Formula & Symmetry & Method & Result \\
\hline
zinc blende MgS (110) & - & r2SCAN+rVV10 & ionization energy 6.62 eV \\
BaAg2SnS4 & I222 & HSE06 & calculated minimum vertical gap between the valence and conduction bands 1.87 eV \\
YVNi$_2$Sn$_2$ & R3m & r2SCAN & formation enthalpy -0.43 eV per atom \\
Hf2N2S & Immm & r2SCAN & lattice thermal conductivity along the most conductive direction at 300 K (BTE, r2SCAN) 20.14 W m⁻¹ K⁻¹ \\
YAu6Si2 & P4/mmm & r2SCAN & bulk elastic modulus 131 GPa \\
MnBO$_3$ & C2/c & r2SCAN with the gap of HSE06, with independent particles & thin-film extinction coefficient (k) at λ = 193 nm 0.85; index of refraction of the film at 193 nm 2.20 \\
BaHg$_2$O$_3$ & Immm & r2SCAN & cell volume per atom 16.9 Å³ per atom \\
Li$_2$SnTeO$_6$ & Pnn2 & HSEsol & static dielectric constant 13.1 \\
Zr3GeO8 & I-42m & r2SCANh, of the electrons alone, at long wavelengths & double refraction 0.078; refractive index 2.134 \\
Sn$_2$P$_2$Se$_6$ (011) & Pc & r2SCAN+rVV10 & surface energy per unit area 0.26 J m-2 \\
BiOS & I4/mmm & HSE06 & calculated band gap 1.09 eV \\
PdIr$_2$F$_9$ & P321 & r2SCAN & crystal density 6.73 g/cm^3; energy relative to competing phases 46 meV/atom; cohesive energy per atom 3.71 eV per atom \\
Ta$_4$CN$_3$ & Pm-3m & r2SCAN, intrinsic part, bands filled at 300 K & unconventional spin Hall conductivity (r²SCAN, spin polarisation along the spin flow) 0 ħ/e S/cm; σ$_{SH}$ (r2SCAN) -249 ħ/e S/cm \\
Ni$_2$SiO$_4$ spinel & - & r2SCAN+U with the gap of HSE06, with independent particles & thin-film extinction coefficient (k) at λ = 193 nm 0.49; index of refraction of the film at 193 nm 2.12 \\
PdTiF$_6$ & R-3 & r2SCAN & largest atomic magnetic moment 1.45 μB; J$_s$ 0.00 T; energy by which FM order is favored over the best competing order -9 meV per magnetic atom \\
Mn$_3$Al$_2$B$_2$ & P2/m & r2SCAN & largest atomic magnetic moment 2.81 μB; J$_s$ 0.00 T; magnitude of the spin polarisation of the Fermi-level density of states 0.00 % \\